r²SCAN+rVV10+SOC run on C2Cl3N (P2_1/c), at 1.5 GPa finished: mean atomic volume = 18 Å3/atom
SevenNet-l3i5 (machine-learned potential) run on Ga4P2AsSb (P3m1), (0001) in-plane biaxial strain of +3% finished: mean atomic volume = 24 Å3/atom
PET-MAD-S 1.6+D3(BJ) (machine-learned potential) run on BaLuCuS2Te (Cmcm) finished: mean atomic volume = 26 Å3/atom
N12 run on VCuZn2 (P4/mmm) (remark: not the ground state) finished: mean atomic volume = 13 Å3/atom
PBEsol run on Ca3MgGe6 (Pm) finished: mean atomic volume = 26 Å3/atom
r2SCAN run on Sc4MoIr3 (I4/mmm) (remark: doubtful) finished: mean atomic volume = 17 Å3/atom
PBEsol run on FeCo2Ni2 (R3m), (0001) in-plane biaxial strain of -1.5% finished: mean atomic volume = 10 Å3/atom
PET-OMat-S (machine-learned potential) run on CoCuAl (I4mm), uniaxial [100] strain of +1.5% finished: mean atomic volume = 12 Å3/atom
r2SCAN run on Y3Co (Cmcm), at 6 GPa finished: mean atomic volume = 24 Å3/atom
HSE06 run on Ca2RuCoSn4 (Amm2) finished: mean atomic volume = 21 Å3/atom
SevenNet-0 (machine-learned potential) run on Nb4Mo8IrRh3 (Cm), (001) in-plane biaxial strain of +3% finished: mean atomic volume = 17 Å3/atom
PET-MAD-S 1.6 (machine-learned potential) run on BeZn3Se2Te2 (Pmm2) finished: mean atomic volume = 24 Å3/atom
PET-OMAD-S+D3(BJ) (machine-learned potential) run on C6H5IN2 (P-1), at 4 GPa finished: mean atomic volume = 10 Å3/atom
r²SCAN+rVV10 run on C6H18Cr2N12 (R-3), at 4 GPa finished: mean atomic volume = 9 Å3/atom
r2SCAN run on K3GaP2 (C2/c) finished: mean atomic volume = 37 Å3/atom
PET-OMat-S (machine-learned potential) run on ZrNbRu2Co2 (Imm2) finished: mean atomic volume = 15 Å3/atom